Computed values

Compound & System & Method & Remark & Defect level (+1/0) above E$_V$ of 4H-SiC [eV] & Defect level (0/-1) above E$_V$ of 4H-SiC [eV] \\
\hline
C DB (three Si back bonds) with the DB atom replaced by B near the interface of SiO$_2$ on the (0001) and (000-1) faces of 4H-SiC & C-face (000$\bar{1}$) 4H-SiC under study at interface 2 with SiO$_2$, defect depth 0.9 Å in the 4H-SiC & HSE06 hybrid DFT & one site in one model; this method missed its lab check & 0.04 & 2.31 \\